Computed values

Calculations on monoclinic Y8GaSn2 (C2/m) with r2SCAN yield a DOS at the Fermi level of 0.85 per eV per atom.

With r2SCAN, we obtain for orthorhombic BaAu3Ga2 (Cmcm) a DOS at the Fermi level of 0.47 per eV per atom.

With r2SCAN+rVV10, we obtain for orthorhombic La3ScSe4 (Cmmm) a DOS at the Fermi level of 0.60 per eV per atom.

With r2SCAN, we obtain for orthorhombic Y12MgCo5 (Immm) a DOS at the Fermi level of 0.76 per eV per atom.